Q: What does r2SCAN+U and HSE06 give for ZnMnF$_4$ [#14]?
A: The strongest infrared line is 369 cm-1, the strongest infrared line's intensity is 277 km/mol, the total infrared intensity is 1434 km/mol and the highest polar longitudinal frequency is 506 cm-1.

Q: What does r2SCAN+U and HSE06 give for La2AlVO6 [P21/c]?
A: The strongest infrared line is 340 cm-1, the strongest infrared line's intensity is 1282 km/mol, the total infrared intensity is 10020 km/mol and the highest polar longitudinal frequency is 740 cm-1.

Task: estimate the r2SCAN+U and HSE06 result for lithium vanadyl silicate (Li$_2$VSiO$_5$) [#129].
Answer: strongest infrared line 895 cm-1, strongest infrared line's intensity 2553 km/mol, total infrared intensity 6759 km/mol and highest polar longitudinal frequency 1064 cm-1

Q: What does r²SCAN give for calcium zincate (CaZn$_2$(OH)$_6$·2H$_2$O)?
A: The strongest infrared line is 3160 cm-1, the strongest infrared line's intensity is 4203 km/mol, the total infrared intensity is 18521 km/mol and the highest polar longitudinal frequency is 3787 cm-1.

Task: estimate the r²SCAN result for Ca4ZnO5 [I4].
Answer: strongest infrared line 272 cm-1, strongest infrared line's intensity 1827 km/mol, total infrared intensity 6903 km/mol and highest polar longitudinal frequency 580 cm-1

Q: What does r2SCAN+rVV10 and r2SCAN give for BaSrTiS$_4$ [#11]?
A: The strongest infrared line is 460 cm-1, the strongest infrared line's intensity is 452 km/mol, the total infrared intensity is 2283 km/mol and the highest polar longitudinal frequency is 505 cm-1.

Task: estimate the r2SCAN+rVV10 and r2SCAN result for PdBr2 [C2/c].
Answer: strongest infrared line 238 cm-1, strongest infrared line's intensity 54.0 km/mol, total infrared intensity 77.9 km/mol and highest polar longitudinal frequency 264 cm-1

Q: What does r²SCAN give for CdSiAsP [#9]?
A: The strongest infrared line is 470 cm-1, the strongest infrared line's intensity is 323 km/mol, the total infrared intensity is 1286 km/mol and the highest polar longitudinal frequency is 490 cm-1.

Q: What does r2SCAN+rVV10 and r2SCAN give for BaSrMgAsP [#36]?
A: The strongest infrared line is 305 cm-1, the strongest infrared line's intensity is 433 km/mol, the total infrared intensity is 2004 km/mol and the highest polar longitudinal frequency is 342 cm-1.

Task: estimate the PBEsol+U result for double perovskite Ca$_3$ReO$_6$.
Answer: strongest infrared line 535 cm-1, strongest infrared line's intensity 1149 km/mol, total infrared intensity 10397 km/mol and highest polar longitudinal frequency 727 cm-1

Task: estimate the r2SCAN+rVV10 and r2SCAN result for AgAlSnTe$_4$ [#82].
Answer: strongest infrared line 315 cm-1, strongest infrared line's intensity 510 km/mol, total infrared intensity 1153 km/mol and highest polar longitudinal frequency 324 cm-1

Q: What does r²SCAN give for indium orthoniobate (InNbO$_4$) [#12]?
A: The strongest infrared line is 467 cm-1, the strongest infrared line's intensity is 2050 km/mol, the total infrared intensity is 7570 km/mol and the highest polar longitudinal frequency is 990 cm-1.

Q: What does r2SCAN+U and HSE06 give for jacobsite (manganous ferrite)?
A: The strongest infrared line is 304 cm-1, the strongest infrared line's intensity is 3860 km/mol, the total infrared intensity is 5553 km/mol and the highest polar longitudinal frequency is 618 cm-1.

Task: estimate the r2SCAN+rVV10 and r2SCAN result for RbCdAuS$_2$ [#54].
Answer: strongest infrared line 202 cm-1, strongest infrared line's intensity 274 km/mol, total infrared intensity 757 km/mol and highest polar longitudinal frequency 349 cm-1

Task: estimate the r²SCAN result for SrCa$_2$O$_3$ [#164].
Answer: strongest infrared line 255 cm-1, strongest infrared line's intensity 2673 km/mol, total infrared intensity 4052 km/mol and highest polar longitudinal frequency 536 cm-1

Q: What does r2SCAN+rVV10 and r2SCAN give for molybdenum tetrafluoride oxide (MoOF$_4$) [#14]?
A: The strongest infrared line is 697 cm-1, the strongest infrared line's intensity is 310 km/mol, the total infrared intensity is 1767 km/mol and the highest polar longitudinal frequency is 1092 cm-1.

Q: What does r²SCAN give for Lu3Y13O24 [P1]?
A: The strongest infrared line is 360 cm-1, the strongest infrared line's intensity is 3256 km/mol, the total infrared intensity is 32813 km/mol and the highest polar longitudinal frequency is 620 cm-1.

Task: estimate the r²SCAN result for KCu3Te2 [C2/m].
Answer: strongest infrared line 110 cm-1, strongest infrared line's intensity 113 km/mol, total infrared intensity 399 km/mol and highest polar longitudinal frequency 214 cm-1

Task: estimate the r²SCAN result for Sr$_2$Ca$_2$P$_2$O [#139].
Answer: strongest infrared line 172 cm-1, strongest infrared line's intensity 1864 km/mol, total infrared intensity 4667 km/mol and highest polar longitudinal frequency 456 cm-1

Q: What does r²SCAN give for BaB$_4$S$_7$ [#31]?
A: The strongest infrared line is 643 cm-1, the strongest infrared line's intensity is 1047 km/mol, the total infrared intensity is 5114 km/mol and the highest polar longitudinal frequency is 784 cm-1.

Task: estimate the r2SCAN and HSE06 result for SrZnIrO5 [C2/c].
Answer: strongest infrared line 601 cm-1, strongest infrared line's intensity 2797 km/mol, total infrared intensity 11176 km/mol and highest polar longitudinal frequency 809 cm-1

Q: What does r²SCAN give for La$_2$MgPdO$_6$ [#14]?
A: The strongest infrared line is 577 cm-1, the strongest infrared line's intensity is 902 km/mol, the total infrared intensity is 7814 km/mol and the highest polar longitudinal frequency is 671 cm-1.

Q: What does r2SCAN+U and HSE06 give for caesium hexafluorocobaltate(IV) (Cs$_2$CoF$_6$) [#225]?
A: The strongest infrared line is 626 cm-1, the strongest infrared line's intensity is 958 km/mol, the total infrared intensity is 1208 km/mol and the highest polar longitudinal frequency is 659 cm-1.

Task: estimate the r²SCAN result for La$_2$O$_2$(O$_2$) [#38].
Answer: strongest infrared line 319 cm-1, strongest infrared line's intensity 1158 km/mol, total infrared intensity 4088 km/mol and highest polar longitudinal frequency 843 cm-1